Simulation summary

bare monoclinic HfO2(-111), surface Hf atom (bonded to 6 O, and to F of the adsorbate; 1.2 Å below the adsorbate-free surface's top heavy atom) beside reacted hexafluoroacetylacetone (enol) (split into C5HF6O2 (on Hf) and H (on O)), coverage 0.76 per nm² by r²SCAN on r²SCAN+rVV10 geometries (remark: other products may be lower) => ground-state Bader charge of Hf 2.65 e, QTAIM charge of Hf in the presence of the core hole, including the hole's charge 2.78 e
HZO (HfZrO4) in Pc, F_{O}–Mg_{Hf}, polar orthorhombic phase, Hf and Zr in alternate (001) planes, charge -1, on the O site with 2 Hf at 2.04 to 2.13 Å and 1 Zr at 2.17 Å, atom: Hf with 6 O at 2.02 to 2.23 Å and 1 F at 2.25 Å, 2.3 Å from the defect by r²SCAN => ground-state Bader charge of Hf 2.66 e, shift in the QTAIM atomic charge of Hf from its value in the defect-free crystal 0.00 e
amorphous SiO2 bearing 4.1 OH groups per square nanometer, Hf atom (in C3H8HfN; bonded to N, and to 4 O of the surface) of the adsorbed product of the step O-H* + (O)2Hf(NEtMe)2* → (O)3Hf(NEtMe)* + HNEtMe (earlier: Hf(NEtMe)4 binds at O-H and loses NEtMe as HNEtMe, then the grafted group loses NEtMe as HNEtMe to another O-H), coverage 0.69 per nm² by r²SCAN on r²SCAN+rVV10 geometries (remark: one small patch, and a learned potential made the glass; the surface is metastable, as it has a lower form; the product may have lower forms) => ground-state Bader charge of Hf 2.54 e, QTAIM charge of Hf in the presence of the core hole, including the hole's charge 2.64 e, Bader electrons gained by the adsorbate upon core-hole creation (overestimates the charge transfer) 0.52
O-terminated TiN(111) (1 ML of O on the sites of the next N layer, with H on one third of the O atoms), Hf atom (bonded to 4 O, and to O of the surface) of intact adsorbed Hf(OMe)4, coverage 1.08 per nm² by r²SCAN on r²SCAN+rVV10 geometries (remark: an idealized termination; the hole is probably overscreened in this small cell) => QTAIM charge of Hf in the presence of the core hole, including the hole's charge 2.58 e, Bader electrons gained by the adsorbate upon core-hole creation (overestimates the charge transfer) 0.77
titanium disilicide (TiSi2) in Fddd, vacancy-assisted Hf migration, on Ti's site, paired with a vacancy of Ti, axes a < b < c by r²SCAN => Q_B(Hf, TS) from Bader charge analysis 1.30 e, m_Hf at the TS 0.0 μB, transition-state relaxation volume 11.7 Å^3, minimum Hf-Si distance at the transition state 2.60 Å, minimum Hf-Ti distance at the transition state 3.15 Å
(0001) face of beta-Si3N4 bearing 6.0 NH2 and 6.0 NH species per square nanometre, Hf atom (in Cl2H2HfN; bonded to N and 2 Cl, and to 4 N of the surface) of the adsorbed product of the step N-HfCl3* + NH3 → N-HfCl2(NH2)* + HCl (earlier: HfCl4 binds at N-H and loses Cl as HCl), coverage 0.67 per nm² by r²SCAN on r²SCAN+rVV10 geometries (remark: the product may have lower forms) => ground-state Bader charge of Hf 2.47 e, QTAIM charge of Hf in the presence of the core hole, including the hole's charge 2.48 e, Bader electrons gained by the adsorbate upon core-hole creation (overestimates the charge transfer) 0.55
(OH + H)/Si(100)-(2×1) (one pair per dimer, all OH on one side of the row), Hf atom (in C9H24HfN3; bonded to 3 N, and to O of the surface) of the adsorbed product of the step O-H* + Hf(NEtMe)4 → O-Hf(NEtMe)3* + HNEtMe, coverage 0.85 per nm² by r²SCAN on r²SCAN+rVV10 geometries (remark: the product may have lower forms; less sure, as electrons probably drifted into a level that the hole pulls down) => QTAIM charge of Hf in the presence of the core hole, including the hole's charge 2.39 e, Bader electrons gained by the adsorbate upon core-hole creation (overestimates the charge transfer) 0.26
amorphous HfO2 between W(110) electrodes with 6.2 more O per nm², Hf atom (bonded to 8 O at 2.09 to 2.38 Å; 3.0 Å into the amorphous HfO2 from the electrode's outer plane) in a stack by r²SCAN (remark: one small model of the interface; the stack has a lower, rebuilt form) => ground-state Bader charge of Hf 2.71 e, core-hole-induced increase in on-site electron occupation for bands within about 1 eV of E_F 0.54